First-principles data

## BaMgO2 (space group P3121), (01-11) facet
DFT-r2SCAN results
E_surf: 1.08 J/m^2